DFT results

formula	symmetry	method	lattice parameter a [Å]	lattice parameter b [Å]	lattice parameter c [Å]	β angle of the conventional unit cell [deg]
GaInPAs	Cm	PBEsol	13.44	4.066	7.090	99.80